* BaAg3Al2 [Cmcm], (001) surface, ending in 2 Al over BaAg3: r2SCAN workfunction 3.92 eV
* BeCdGe2P4 [No. 82], antisite Ge on the Be sublattice, in the growth that favours it most: r²SCAN with HSE06 band edges (remark: further charges may be stable) formation energy in the +2 charge state with the Fermi level at the valence band maximum -0.89 eV, formation energy in the +1 charge state with the Fermi level at the valence band maximum 0.06 eV, formation energy in the 0 charge state with the Fermi level at the valence band maximum 1.34 eV